1. Ba2Ag2S2Se (C2/m), +3% biaxial strain in the (001) plane: HSE (remark: without LO-TO splitting) ω_max(Γ) 205 1/cm